Computed values

At the HSE level, the (100) surface of NbRuAu [Cmcm] (4.6 Å film) (remark: doubtful: it includes the strain energy of another functional's geometry) shows a surface energy of 2.23 J/m². According to r²SCAN, the (100) surface plane of tetragonal Cs₃O₄Pt [I4/mmm] (10.1 Å thick layer) has a density of states within about 0.2 eV of the Fermi level of 1.427 states/eV per atom. According to PET-MAD-S 1.6 (machine-learned potential), the (101) surface of IrPtSn4 [P4/mmm] (7.4 Å film) has a surface energy of 0.80 J/m². At the r²SCAN level, a neutral Se-on-Pb antisite (next to 4 S and 2 Se) in Pb4SSe3 [P4/mmm] (32-atom cell) shows a net spin moment of the cell of 2.002 μB and a largest spin moment on one atom of 0.695 μB.